First-principles data

With r2SCAN meta-GGA, we obtain for an O atom (bonded to 1 In, 1 Ga and 2 Zn; to 1 Ga and 2 Zn without the defect; 3.53 Å from the defect) at an O vacancy (charge 0; the missing O was bonded to 1 In, 2 Ga and 1 Zn; nearest metals Ga at 1.7 Å, Zn at 1.8 Å, In at 2.4 Å, Ga at 2.5 Å and Ga at 3.4 Å) in low-density amorphous InGaZnO4 (5.53 g/cm³) (remark: such values missed their lab check; a learned potential made the glass; the sign means little, as η is near 1) a quadrupole coupling C_Q of ¹⁷O of 3.20 MHz and a field-gradient asymmetry η of 0.95.